Computed values

Q: What does GGA-PBEsol give for monoclinic K₂PdZnCdCl₈ (space group Cm, #8)?
A: The atomic volume is 25.1 Å^3/atom.

Q: What does rVV10 give for tetragonal CoMg₃In (space group P4/mmm, #123)?
A: The atomic volume is 23.1 Å^3/atom.

Task: estimate the r²SCAN result for monoclinic NiNbO₄(001) surface (space group C2/m, #12) (thickness t = 6.1 Å).
Answer: magnetic moment per atom 0.17 μ_B/atom

Q: What does r²SCAN give for a neutral missing Ti atom (site 2 of 4) in orthorhombic Ti₆InBi (space group Amm2, #38) (32-atom cell, μ_i = μ_i(pure element))?
A: The E_form is 1.36 eV.

Task: estimate the HSE result for Sn substituting for In (site 1 of 2) in tetragonal YZnIn₆ (space group P4/mmm, #123) (site fraction 1/24) (remark: doubtful: it includes the strain energy of another functional's geometry).
Answer: energy of substitution 0.02 eV

Task: estimate the r²SCAN result for tetragonal TaCoCuAl(110) surface (space group P4mm, #99) (thickness t = 8.0 Å).
Answer: average nearest-neighbor distance ⟨d_NN⟩ 2.447 Å, distance between the top and bottom atomic planes of the slab 6.343 Å and smallest interatomic separation 2.373 Å

Task: estimate the r²SCAN result for Ge substituting for Bi (4-fold site) in orthorhombic Ba₂Pd₄SbBi₃ (space group C222, #21) (site fraction 1/9).
Answer: energy of substitution -0.08 eV

Q: What does GGA-PBEsol give for tetragonal DyAgSb₂(100) surface (space group P4/nmm, #129) (thickness t = 4.3 Å)?
A: The average nearest-neighbor distance ⟨d_NN⟩ is 2.901 Å, the distance between the top and bottom atomic planes of the slab is 4.008 Å and the smallest interatomic separation is 2.766 Å.

Task: estimate the GGA-PBEsol result for tetragonal SmMnSi(100) surface (space group P4/nmm, #129) (thickness t = 3.9 Å).
Answer: surface energy per unit area 1.49 J/m^2

Q: What does HSE give for Pb substituting for Sn in tetragonal SrLa₂Sn₂ (space group P4/mbm, #127) (site fraction 1/12)?
A: The D(E) averaged from about 0.4 eV below to about 0.4 eV above E_F is 0.551 states/eV per atom.

Task: estimate the MACE-MPA-0 (machine-learned potential) result for orthorhombic MnCo₂NiPt₄ (space group Fmm2, #42).
Answer: ΔE_f -0.15 eV/atom

Task: estimate the r2SCAN+D3(BJ) result for P substituting for S (site 3 of 6) in trigonal TiSn₃S₆Te₂ (space group P3m1, #156) (site fraction 1/24).
Answer: lattice parameter a 3.692 Å, lattice parameter c 24.35 Å, mean dopant-site bond length (CN = 3) 2.573 Å and relative change in volume per atom -1.109 %

Task: estimate the GGA-PBEsol result for MgHg2Zn2Te5 (space group Imm2) (remark: without LO-TO splitting).
Answer: highest Γ-point phonon frequency 278 1/cm

Q: What does r²SCAN give for a neutral missing vanadium atom (13-fold site) in tetragonal V₃Pd₂ (space group I4/mmm, #139) (V-rich case, periodic cell with 25 atoms)?
A: The E_form is 2.37 eV.

Experimentally, bulk Ga2O3 (α (corundum), R-3c) has a smallest direct gap of 5.3 eV.
Q: What does HSE06@PBE give for the (0001) surface of α-Ga2O3 (space group R-3c) (9.0 Å film)?
A: The calculated lowest direct bandgap is 4.632 eV.

Task: estimate the GGA-PBEsol result for orthorhombic Mg₁₄NiSn (space group Amm2, #38).
Answer: D(E) averaged from about 0.4 eV below to about 0.4 eV above E_F 0.407 states/eV per atom

Q: What does rVV10 give for a neutral Te antisite on the Pd site in trigonal TiPdTe₄ (space group P3̄m1, #164) (cell size N_atoms = 24)?
A: The D(E) averaged from about 0.4 eV below to about 0.4 eV above E_F is 0.659 states/eV per atom.

Task: estimate the HSE result for tetragonal Ti₃Ni₂(110) surface (space group P4/mmm, #123) (thickness t = 8.4 Å) (remark: doubtful: it includes the strain energy of another functional's geometry).
Answer: surface energy per unit area 1.56 J/m^2

Q: What does GGA-PBEsol give for monoclinic ordered CdSe₀.₅S₀.₂₅Te₀.₂₅ (space group Cm, #8) (remark: doubtful: the gap is so narrow that the bands may be inverted)?
A: The hole effective mass (harmonic mean over directions) is 0.144 m₀.

Q: What does GGA-PBEsol give for Fe substituting for Sn in tetragonal Sn₂TiO₄ (space group P4₂/mbc, #135) (site fraction 1/8)?
A: The net magnetic moment of the simulation cell (spin only) is 4 μ_B and the largest atomic spin magnetic moment is 3.148 μ_B.

Task: estimate the PBE0 result for a neutral K self-interstitial in monoclinic CsKO (space group C2/m, #12) (cell size N_atoms = 36).
Answer: largest atomic spin magnetic moment 0.015 μ_B

Q: What does HSE give for a slab cut parallel to the (110) plane of EuIn₄ (around 9 Å in thickness)?
A: The work function is 3.64 eV.

Q: What does GGA-PBEsol give for a neutral Ta antisite on the Se site in monoclinic Ta₃In₂Se₆ (space group C2, #5) (cell size N_atoms = 33)?
A: The average outward movement of the atoms coordinating the defect site is -0.041 Å and the displacement d_max of the most displaced host atom is 0.668 Å.

Q: What does PET-OMat-S (machine-learned potential) give for a neutral missing Pd atom (10-fold site) in orthorhombic Pd₇BiAs₂ (space group Fmmm, #69) (30-atom cell, μ_i = μ_i(pure element)) (remark: doubtful)?
A: The E_form is 0.58 eV.